DFT results

According to r2SCAN, Co4 H1 [P-3m1] has a shear modulus G of 102 GPa and a Young modulus of 264 GPa.
According to r2SCAN, Re2 Ti1 [I4/mmm] has a mass per unit volume of 15.63 g/cc, a decomposition energy ΔEd (compound minus competing phases) of 14 meV/atom, an E_coh of 6.98 eV atom⁻¹ and a density of states at the Fermi energy of 0.51 per eV per atom.
At the r2SCAN level, Ni3 O8 [R-3] shows a maximum local magnetic moment of 1.39 Bohr magnetons, a magnetic polarization J of 0.13 T, a Fermi-level spin polarization magnitude of 38 % and an energetic preference for ferromagnetism over the lowest-lying alternative ordering of -20 meV per magnetic atom.
At the r2SCAN level, the (100) surface plane of Al3 Zr2 [Fdd2] shows a work function Φ of 3.85 eV.
According to r2SCAN+U+rVV10, Cr3 Mo1 O6 [R3] has a shear modulus G of 102 GPa and a Young modulus of 267 GPa.
At the r2SCAN level, Ge2 La3 Si2 [Immm] shows a formation enthalpy of -0.83 eV atom⁻¹.
At the r2SCAN level, Al4B6O15 [R3] shows a mean atomic volume of 9.8 Å³/atom.
At the AFQMC on cohesion (with the RPA's size correction) level, F1 Rb3 Se1 [Pm-3m] shows an AFQMC atomization energy per atom of 3.065 eV atom⁻¹ and a correlation share of E_coh of 35 %.
According to HSE06, Bi1 Ca2 F1 [Cmcm] has a calculated bandgap energy of 1.06 eV.
According to r2SCAN, Zr3S4 [Cmmm] has a mass per unit volume of 4.84 g/cc, a decomposition energy ΔEd (compound minus competing phases) of 54 meV/atom, an E_coh of 5.94 eV atom⁻¹ and a density of states at the Fermi energy of 0.48 per eV per atom.
According to r2SCAN, Ba4 Nb3 O10 [I4/mmm] has a shear modulus G of 74 GPa and a Young modulus of 190 GPa.
According to HSE06, Li2CaI4 [C2/m] has a calculated bandgap energy of 4.90 eV.
At the r2SCAN level, Al1 Mn4 V3 [Pmmm] shows a K0 of 99 GPa.
At the r2SCAN level, Ge1 O2 Sc2 [I4/mmm] shows a shear modulus G of 25.2 GPa and a Young modulus of 69 GPa.
According to r2SCAN, Cd1 Mg2 Se3 [Cc] has a mass per unit volume of 4.08 g/cc, a decomposition energy ΔEd (compound minus competing phases) of 4 meV/atom and an E_coh of 3.25 eV atom⁻¹.
According to r2SCAN, N5 Sc4 Ta1 [I4/m] has a mass per unit volume of 6.48 g/cc, a decomposition energy ΔEd (compound minus competing phases) of 25 meV/atom, an E_coh of 6.84 eV atom⁻¹ and a density of states at the Fermi energy of 0.22 per eV per atom.
According to PBEsol, O4 Y2 [C2/m] has a net spin moment of 0.00 Bohr magnetons per atom.
At the r2SCAN level, dhcp La shows a formation enthalpy of 0.00 eV atom⁻¹.
According to r2SCAN, the (110) surface plane of Ag4 Au4 Pd1 [I4/mmm] has a work function Φ of 4.54 eV.
At the r2SCAN level, Fe1 Si1 Zr1 [Pnma] shows a maximum local magnetic moment of 2.35 Bohr magnetons, a magnetic polarization J of 0.51 T, a Fermi-level spin polarization magnitude of 44 % and an energetic preference for ferromagnetism over the lowest-lying alternative ordering of 26 meV per magnetic atom.
According to r2SCAN, the (101) surface plane of L10 CuAu has a work function Φ of 4.97 eV.
According to r2SCAN, fergusonite YbNbO4 has a mass per unit volume of 7.67 g/cc, a decomposition energy ΔEd (compound minus competing phases) of -96 meV/atom and an E_coh of 6.57 eV atom⁻¹.
According to r2SCAN, Sc3 Tc1 [P63/mmc] has a formation enthalpy of -0.04 eV atom⁻¹.
At the HSE06 level, C6H7O2N3 [P212121] shows a calculated smallest direct gap of 2.34 eV.
At the r2SCAN+U level, Cu2 O5 Y2 [Pna21] shows a shear modulus G of 54 GPa and a Young modulus of 143 GPa.
According to r2SCAN, harmonic, PuNi3-type YIr3 has a softest optical mode frequency at the Γ point (r2SCAN, negative for an unstable mode) of 28 cm⁻¹, a r2SCAN maximum zone-center phonon frequency without the nonanalytic correction of 236 cm⁻¹, a lowest wavenumber of the cell-doubling phonons calculated with r2SCAN (negative if imaginary) of -29 cm⁻¹, a frequency of the leading phonon instability in r²SCAN (negative, 0 if no mode is unstable) of -29 cm⁻¹ and a maximum phonon frequency (r2SCAN) of 241 cm⁻¹.
According to r2SCAN, LaNiCd [P-62m] has a mass per unit volume of 7.79 g/cc, a decomposition energy ΔEd (compound minus competing phases) of 35 meV/atom, an E_coh of 3.54 eV atom⁻¹ and a density of states at the Fermi energy of 0.75 per eV per atom.
According to r2SCAN+rVV10, As1 Mg1 P1 Si1 [Cc] has a formation enthalpy of -0.46 eV atom⁻¹.
According to r2SCAN, ScCoGa4 [Cmcm] has a formation enthalpy of -0.40 eV atom⁻¹.
According to HSE06, Cr5 O12 [Pbcn] has a formation enthalpy of -1.63 eV atom⁻¹. In the lab, it shows a formation enthalpy of -2935.1 kJ/mol (298 K).
According to r2SCAN, Se1 Ti3 [I-4] has a K0 of 136 GPa.
At the r2SCAN+rVV10 level, LaBi3S6 [P21/m] shows a net spin moment of 0.00 Bohr magnetons per atom.